DFT results

* CsTl(SeO4)2 (R-3, no. 148): r2SCAN+SOC valence spin splitting 0.00 meV, valence spin splitting coefficient α 0.00 eV Å, conduction spin splitting 0.00 meV, conduction spin splitting coefficient α 0.00 eV Å
* Y4PdCu3 (Pmm2): DFT-r2SCAN states at the Fermi level 0.70 per eV per atom
* Na2ZrGeTe4 (P2/m): r2SCAN+rVV10 electron density of states mass 1.0 m_e, effective density of conduction states at 300 K 2.6e+19 per cm³, distance to the next conduction band 0.85 eV, hole mass 0.24 m_e, hole density of states mass 0.32 m_e, effective density of valence states at 300 K 4.5e+18 per cm³
* BaCa2Zn2Sn2 (R-3m, no. 166): DFT-r2SCAN electrons per atom (filled shells, Ba 5p) 6.0, band centre from the Fermi level (filled shells, Ba 5p) -14.59 eV, electrons per atom (filled shells, Zn 3d) 10, band centre from the Fermi level (filled shells, Zn 3d) -7.94 eV, electrons per atom (filled shells, Sn 5s) 1.7, band centre from the Fermi level (filled shells, Sn 5s) -7.60 eV
* KCdICl2 (Cmcm, no. 63): DFT-r2SCAN r2SCAN gap without the coupling 3.14 eV
* Tl2Sr2US6 (C2/m, no. 12): r2SCAN+rVV10 calculated least direct gap 1.22 eV, calculated band gap with spin-orbit coupling 1.04 eV
* Y5RuAu2 (Pbam, no. 55): DFT-r2SCAN elastic constant (C44) 26.6 GPa, elastic constant (C55) 27.2 GPa, elastic constant (C66) 24.4 GPa
* LaIrGeSi2 (I4mm, no. 107): DFT-r2SCAN field gradient Vzz (La) 0.71 ×10²¹ V/m², field gradient's asymmetry (La) 0.00, quadrupole coupling size (La) 3.54 MHz, highest NQR line (La) 0.758 MHz, field gradient Vzz (Ge) -8.14 ×10²¹ V/m², field gradient's asymmetry (Ge) 0.00